Fe2 Te1 (P3̄m1), In atom occupying a Fe lattice site (10-fold site), 1 in 16 by r2SCAN+D3(BJ) → average DOS within approximately ±0.4 eV of the Fermi level 0.534 states/eV per atom, spin polarization around the Fermi energy -32.12 %, total spin magnetic moment of the cell 43.62 Bohr magnetons, maximum atom-resolved spin moment 3.023 Bohr magnetons
Bi1 Er1 Pd1 (F4̄3m) by PBEsol → average DOS within approximately ±0.4 eV of the Fermi level 1.879 states/eV per atom, spin polarization around the Fermi energy -82.47 %, maximum atom-resolved spin moment 2.578 Bohr magnetons
C8 Mo1 Si3 Ta4 (P3m1), neutral missing Si atom (site 2 of 3), 48-atom cell, from the pure elements by PBEsol → formation enthalpy 3.75 eV
Ge1 Sb1 Sc1 Te4 (P1), neutral missing Te atom (next to 1 Ge, 1 Sb and 2 Sc), 28-atom cell, from the pure elements by PET-MAD-S 1.6 (machine-learned potential) → formation enthalpy 1.50 eV
Ag1 Pd5 Se1 (P4/mmm), Mn atom occupying a Pd lattice site (12-fold site), 1 in 20 by r2SCAN → ΔE_sub -0.54 eV
HfGe4SiN8 (R3m), neutral N vacancy (next to 1 Si), 28-atom cell, from the pure elements by revTPSS (remark: doubtful: it includes the strain energy of another functional's geometry) → formation enthalpy 2.20 eV
alpha-Sn, substitutional Ca atom, 1 in 32 by vdW-DF-cx → average DOS within approximately ±0.4 eV of the Fermi level 0.252 states/eV per atom
NbTi2Si3C6 (P3m1), In substituting for Ti (site 1 of 2), 1 in 6 by r2SCAN+rVV10 → average DOS within approximately ±0.4 eV of the Fermi level 0.181 states/eV per atom
BaInP (Pnma) by rMS-RPBEl → average DOS within approximately ±0.4 eV of the Fermi level 0.181 states/eV per atom
Al3 Ga4 N3 P4 (Cm) by r2SCANh → theoretical energy gap between occupied and unoccupied states 0.035 eV
L21 Co₂MnGa by WC → average DOS within approximately ±0.2 eV of the Fermi level 0.549 states/eV per atom, average electron speed at the Fermi level 1.914 10⁵ m/s, spin polarization around the Fermi energy 77.23 %, maximum atom-resolved spin moment 2.558 Bohr magnetons [observed: ordered moment 3 μB (L21, for Mn)]
AgHg2BS4 (Pmn21) by DD-r2SCANH → theoretical largest E_g near the Fermi energy 1.727 eV, theoretical energy gap between occupied and unoccupied states 1.727 eV